Simulation summary

formula  system  functional  remark  result
P63mc 4H-SiC with 2.78% Sn occupancy of the C sublattice (1.3×10²¹ cm⁻³)  uncharged dopants in a regular array, each on a hexagonal site next to 4 silicon atoms, r2SCAN lattice as before doping, 3m symmetry at the dopant, SOC ignored  DFT-r2SCAN  not checked against measurements; another form is close in energy, and other methods may prefer it; the valence band edge is ill-defined  doping shift ΔEv of the lowest-energy component of the split VB edge -0.215 eV; VBM spectral weight (lowest split component) 76 %; energy shift upon doping of the second-lowest component of the split valence band maximum 1.353 eV; weight of the second-lowest split VBM level in the spectral function 18 %
phosphorus-doped 2H-WS₂ (P63/mmc) at a doping concentration of 2.3×10²¹ cm⁻³ (6.25% of S sites)  layered crystal in bulk form, neutral dopant superlattice, r2SCAN+rVV10 cell parameters of the undoped host, SOC excluded  HSE06 on r2SCAN+rVV10 geometries  not checked against measurements  doping shift ΔEv of the lowest-energy component of the split VB edge -0.874 eV; VBM spectral weight (lowest split component) 13 %; energy shift upon doping of the second-lowest component of the split valence band maximum 0.379 eV; weight of the second-lowest split VBM level in the spectral function 87 %
heavily tin-doped ZnO (P63mc, 6.25% of the zinc replaced, 2.6×10²¹ dopant atoms/cm³)  neutral dopants in a periodic supercell, undoped r2SCAN lattice parameters, without SOC  DFT-r2SCAN  not checked against measurements  doping shift ΔEv of the lowest-energy component of the split VB edge -0.511 eV; VBM spectral weight (lowest split component) 8 %; energy shift upon doping of the second-lowest component of the split valence band maximum 0.067 eV; weight of the second-lowest split VBM level in the spectral function 74 %
heavily bismuth-doped 3C-SiC (F-43m, doping concentration 3.0×10²¹ cm⁻³, 6.25% C-site substitution)  neutral dopants in a periodic supercell, undoped r2SCAN lattice parameters, without SOC  TASK on r2SCAN geometries  not checked against measurements; the valence band edge is ill-defined  doping shift ΔEv of the lowest-energy component of the split VB edge -0.753 eV; VBM spectral weight (lowest split component) 48 %; energy shift upon doping of the second-lowest component of the split valence band maximum 0.917 eV; weight of the second-lowest split VBM level in the spectral function 46 %
ZnO (P63mc) with Sb on 1.39% of the Zn sites (5.9×10²⁰ cm⁻³)  periodic array of neutral dopants, at the undoped r2SCAN lattice, site symmetry 3m, no spin-orbit coupling  LAK on r2SCAN geometries  not checked against measurements; another form is close in energy, and other methods may prefer it  doping shift ΔEv of the lowest-energy component of the split VB edge -0.275 eV; VBM spectral weight (lowest split component) 14 %; energy shift upon doping of the second-lowest component of the split valence band maximum 0.039 eV; weight of the second-lowest split VBM level in the spectral function 81 %
zinc-doped P6₃mc GaN with 2.08% substitution on the gallium sublattice (9.2×10²⁰ dopant atoms/cm³)  neutral dopants in a periodic supercell, undoped r2SCAN lattice parameters, without SOC  DFT-r2SCAN  not checked against measurements  doping shift ΔEv of the lowest-energy component of the split VB edge -0.363 eV; VBM spectral weight (lowest split component) 10 %; energy shift upon doping of the second-lowest component of the split valence band maximum 0.108 eV; weight of the second-lowest split VBM level in the spectral function 88 %
3C-SiC (F-43m) with B on 1.56% of the C sites (7.6×10²⁰ cm⁻³)  periodic array of neutral dopants, at the undoped r2SCAN lattice, no spin-orbit coupling  DFT-r2SCAN  not checked against measurements; its carriers are neither clearly free nor bound; the valence band edge is ill-defined  doping-induced shift of the lowest level of the split valence band edge (minority spin) -0.185 eV; spectral weight of the lowest VBM-derived level (minority spin) 49 %; energy shift on doping of the second-lowest component of the split valence band maximum in the minority-spin channel 0.318 eV; 2nd-lowest Ev sublevel spectral weight (minority spin) 50 %
heavily aluminum-doped 3C-SiC (F-43m, doping concentration 1.8×10²¹ cm⁻³, 3.7% Si-site substitution)  neutral dopants in a periodic supercell, undoped r2SCAN lattice parameters, without SOC  LAK on r2SCAN geometries  not checked against measurements  doping shift ΔEv of the lowest-energy component of the split VB edge -0.440 eV; VBM spectral weight (lowest split component) 12 %; energy shift upon doping of the second-lowest component of the split valence band maximum 0.136 eV; weight of the second-lowest split VBM level in the spectral function 87 %
vanadium-doped 2H-MoSe₂ (P63/mmc) at a doping concentration of 2.0×10²¹ cm⁻³ (12.5% of Mo sites)  layered crystal in bulk form, neutral dopant superlattice, r2SCAN+rVV10 cell parameters of the undoped host, SOC excluded  LAK on r2SCAN+rVV10 geometries  not checked against measurements  doping-induced shift of the lowest level of the split valence band edge (minority spin) -0.578 eV; spectral weight of the lowest VBM-derived level (minority spin) 15 %; energy shift on doping of the second-lowest component of the split valence band maximum in the minority-spin channel 0.310 eV; 2nd-lowest Ev sublevel spectral weight (minority spin) 84 %
zinc-blende SiC (3C, F-43m) containing 4.5×10²⁰ Ga atoms/cm³ in place of 0.926% of the Si atoms  neutral dopants in a periodic supercell, undoped r2SCAN lattice parameters, without SOC  TASK on r2SCAN geometries  not checked against measurements  doping shift ΔEv of the lowest-energy component of the split VB edge -0.224 eV; VBM spectral weight (lowest split component) 14 %; energy shift upon doping of the second-lowest component of the split valence band maximum 0.072 eV; weight of the second-lowest split VBM level in the spectral function 85 %
niobium-doped 2H-WSe₂ (P63/mmc) at a doping concentration of 2.0×10²¹ cm⁻³ (12.5% of W sites)  layered crystal in bulk form, neutral dopant superlattice, r2SCAN+rVV10 cell parameters of the undoped host, SOC excluded  HSE06 on r2SCAN+rVV10 geometries  not checked against measurements  doping-induced shift of the lowest level of the split valence band edge (minority spin) -0.877 eV; spectral weight of the lowest VBM-derived level (minority spin) 7 %; energy shift on doping of the second-lowest component of the split valence band maximum in the minority-spin channel 0.350 eV; 2nd-lowest Ev sublevel spectral weight (minority spin) 92 %
heavily sulfur-doped ZnO (P63mc, 2.78% of the oxygen replaced, 1.2×10²¹ dopant atoms/cm³)  neutral dopants in a periodic supercell, undoped r2SCAN lattice parameters, without SOC  DFT-r2SCAN  not checked against measurements  doping shift ΔEv of the lowest-energy component of the split VB edge -0.225 eV; VBM spectral weight (lowest split component) 14 %; energy shift upon doping of the second-lowest component of the split valence band maximum 0.100 eV; weight of the second-lowest split VBM level in the spectral function 80 %
Ge-substituted 4H-SiC (P63mc, dopant concentration 7.6×10²⁰ cm⁻³, 1.56% of C positions)  periodic supercell, dopant charge state q = 0, k site next to 4 Si, undoped r2SCAN cell parameters, site point group 3m, SOC not included  DFT-r2SCAN  not checked against measurements; another form is close in energy, and other methods may prefer it; the valence band edge is ill-defined  doping shift ΔEv of the lowest-energy component of the split VB edge -0.174 eV; VBM spectral weight (lowest split component) 62 %; energy shift upon doping of the second-lowest component of the split valence band maximum 0.422 eV; weight of the second-lowest split VBM level in the spectral function 35 %
heavily indium-doped 3C-SiC (F-43m, doping concentration 1.5×10²¹ cm⁻³, 3.12% Si-site substitution)  neutral dopants in a periodic supercell, undoped r2SCAN lattice parameters, without SOC  DFT-r2SCAN  not checked against measurements; its carriers are neither clearly free nor bound; the valence band edge is ill-defined  doping-induced shift of the lowest level of the split valence band edge (minority spin) -0.392 eV; spectral weight of the lowest VBM-derived level (minority spin) 33 %; energy shift on doping of the second-lowest component of the split valence band maximum in the minority-spin channel 0.252 eV; 2nd-lowest Ev sublevel spectral weight (minority spin) 63 %
C-doped InP (F-43m, 7.3×10²⁰ cm⁻³, 3.7% of In sites substituted)  periodic array of neutral dopants, at the undoped r2SCAN+rVV10 lattice, site symmetry 3m, no spin-orbit coupling  LAK on r2SCAN geometries  not checked against measurements; another form is close in energy, and other methods may prefer it  energy shift on doping of the lowest component of the split valence band maximum in the majority-spin channel -0.157 eV; spectral weight w of the lowest-lying sublevel of the majority-spin valence-band edge 8 %; shift of the second-lowest majority-spin VBM-derived level upon doping -0.014 eV; host VBM character of the second-lowest VBM-derived majority-spin level 60 %; shift on doping of the third-lowest level into which the valence band edge splits (majority spin) 0.473 eV; spectral weight of the third-lowest level into which the valence band edge splits (majority spin) 17 %
In₂O₃ (cubic, Ia-3) with 6.25% Al occupancy of the In sublattice (1.9×10²¹ cm⁻³)  neutral dopant in a periodic supercell, site coordinated by 6 O, undoped r2SCAN lattice parameters, site symmetry -3, without SOC  DFT-r2SCAN  not checked against measurements; another form is close in energy, and other methods may prefer it  doping shift ΔEv of the lowest-energy component of the split VB edge -0.060 eV; VBM spectral weight (lowest split component) 9 %; energy shift upon doping of the second-lowest component of the split valence band maximum 0.075 eV; weight of the second-lowest split VBM level in the spectral function 73 %
Ge (Fd-3m) with Tl on 3.12% of the Ge sites (1.4×10²¹ cm⁻³)  periodic array of neutral dopants, at the undoped r2SCAN lattice, no spin-orbit coupling, conduction band edge taken at L  DFT-r2SCAN  not checked against measurements  doping shift ΔEv of the lowest-energy component of the split VB edge -1.013 eV; VBM spectral weight (lowest split component) 9 %; energy shift upon doping of the second-lowest component of the split valence band maximum 0.266 eV; weight of the second-lowest split VBM level in the spectral function 88 %
3C-SiC (F-43m) with Sn on 3.7% of the Si sites (1.8×10²¹ cm⁻³)  periodic array of neutral dopants, at the undoped r2SCAN lattice, no spin-orbit coupling  DFT-r2SCAN  not checked against measurements  doping shift ΔEv of the lowest-energy component of the split VB edge -0.526 eV; VBM spectral weight (lowest split component) 9 %; energy shift upon doping of the second-lowest component of the split valence band maximum 0.059 eV; weight of the second-lowest split VBM level in the spectral function 88 %
arsenic-doped 2H-MoS₂ (P63/mmc) at a doping concentration of 2.3×10²¹ cm⁻³ (6.25% of S sites)  layered crystal in bulk form, neutral dopant superlattice, r2SCAN+rVV10 cell parameters of the undoped host, SOC excluded  HSE06 on r2SCAN+rVV10 geometries  not checked against measurements  doping shift ΔEv of the lowest-energy component of the split VB edge -0.668 eV; VBM spectral weight (lowest split component) 7 %; energy shift upon doping of the second-lowest component of the split valence band maximum 0.328 eV; weight of the second-lowest split VBM level in the spectral function 89 %
4H-SiC (P63mc) with Sn on 1.56% of the C sites (7.6×10²⁰ cm⁻³)  periodic array of neutral dopants, site beside 4 Si (hexagonal), at the undoped r2SCAN lattice, site symmetry 3m, no spin-orbit coupling  HSE06 on r2SCAN geometries  not checked against measurements; another form is close in energy, and other methods may prefer it  doping shift ΔEv of the lowest-energy component of the split VB edge -0.147 eV; VBM spectral weight (lowest split component) 80 %; energy shift upon doping of the second-lowest component of the split valence band maximum 1.003 eV; weight of the second-lowest split VBM level in the spectral function 16 %
InGaZnO4 (R3m) with Hf on 25% of the Zn sites (3.1×10²¹ cm⁻³)  crystal with Ga and Zn in separate layers, periodic array of neutral dopants, at the undoped r2SCAN lattice, no spin-orbit coupling  DFT-r2SCAN  not checked against measurements; the valence band edge is ill-defined  doping shift ΔEv of the lowest-energy component of the split VB edge -2.369 eV; VBM spectral weight (lowest split component) 9 %; energy shift upon doping of the second-lowest component of the split valence band maximum -1.140 eV; weight of the second-lowest split VBM level in the spectral function 22 %; shift on doping of the third-lowest level into which the valence band edge splits -0.503 eV; spectral weight of the third-lowest level into which the valence band edge splits 30 %
InGaZnO₄ (R3m) containing 3.1×10²¹ cm⁻³ of Si_Zn defects (25% of Zn sites)  layered Ga/Zn ordering, periodically repeated neutral impurities, r2SCAN lattice of the pure host crystal, spin-orbit coupling not included  HSE06 on r2SCAN geometries  not checked against measurements; the valence band edge is ill-defined  doping shift ΔEv of the lowest-energy component of the split VB edge -1.117 eV; VBM spectral weight (lowest split component) 17 %; energy shift upon doping of the second-lowest component of the split valence band maximum -0.332 eV; weight of the second-lowest split VBM level in the spectral function 23 %
In₂O₃ (cubic, Ia-3) with 4.17% Cl occupancy of the O sublattice (1.9×10²¹ cm⁻³)  neutral dopants in a periodic supercell, undoped r2SCAN lattice parameters, without SOC  TASK on r2SCAN geometries  not checked against measurements  doping shift ΔEv of the lowest-energy component of the split VB edge -0.102 eV; VBM spectral weight (lowest split component) 17 %; energy shift upon doping of the second-lowest component of the split valence band maximum -0.042 eV; weight of the second-lowest split VBM level in the spectral function 74 %
Ga-substituted 4H-SiC (P63mc, dopant concentration 7.6×10²⁰ cm⁻³, 1.56% of C positions)  uncharged dopants in a regular array, each on a hexagonal site next to 4 silicon atoms, r2SCAN lattice as before doping, 3m symmetry at the dopant, SOC ignored  DFT-r2SCAN  not checked against measurements; another form is close in energy, and other methods may prefer it  energy shift on doping of the lowest component of the split valence band maximum in the majority-spin channel -0.132 eV; spectral weight w of the lowest-lying sublevel of the majority-spin valence-band edge 79 %; shift of the second-lowest majority-spin VBM-derived level upon doping 0.933 eV; host VBM character of the second-lowest VBM-derived majority-spin level 17 %